Simulation summary

an unsupported (010) nanosheet comprising 6 cationic layers of orthorhombic Pca21-HfO2 (polar axis c, 2×1 cell, bare, doped with 2 N for O and 1 O vacancy per 53 Å² cell, dopants in the second cation layer at the face with the higher vacuum level before doping) was studied in PBEsol on r2SCAN+rVV10 geometries (remark: not checked against measurements), where its solution energy with NH3 consumed and H2O released equals 2.415 eV per N and its change in the vacuum-level step ΔE_vac due to doping (high-E_vac minus low-E_vac surface, labeled before doping) equals -0.31 eV.
an unsupported (-111) nanosheet comprising 6 cationic layers of m-Hf0.5Zr0.5O2 (P21/c) (Hf and Zr in alternate planes, with 2 H2O taken up on each face, doped with 2 N for O and 1 O vacancy per 44 Å² cell, dopants in the middle layers) was studied in r2SCAN+rVV10 (remark: not checked against measurements), where its solution energy with NH3 consumed and H2O released equals 3.304 eV per N.
Within LDA on r2SCAN+rVV10 geometries, a free-standing rutile (P42/mnm) TiO2(110) slab with 6 cation layers (2×1 cell, bare, doped with 2 N for O and 1 O vacancy per 38 Å² cell, dopants in the outermost cation layer) (remark: not checked against measurements) is found to have a solution energy with NH3 consumed and H2O released of 2.377 eV per N and a doping-induced change in the vacuum level difference (dopant-side surface minus opposite surface) of -0.71 eV.
a free-standing (-111) film of 6 cation layers cut from monoclinic (P21/c) ZrO2 (bare, doped with 1 N for O and 1 F for O per 44 Å² cell, dopants in the middle layers) was studied in r2SCAN+rVV10 (remark: not checked against measurements), where its E_sol, N from HF and NH3, H2O given off equals 1.665 eV per N and its absolute change in vacuum-level offset upon doping equals 0.11 eV.